Calculated properties

r2SCAN meta-GGA run on MgPbO3 in Pnma, at 5 GPa finished: density ρ = 7.876 g/cm³, nearest-neighbor distance averaged over all atoms = 2.026 Å, shortest Pb nearest-neighbor distance = 2.116 Å